DFT results

tetragonal β-bismuth trioxide by HSE => calculated band gap 2.68 eV; vs experimental value: band gap = 2.58 eV (β, tetragonal)
platinum boride Pt4B3 (space group #15) by r2SCAN, from the optical spectrum => plasma energy of the free electrons 4.66 eV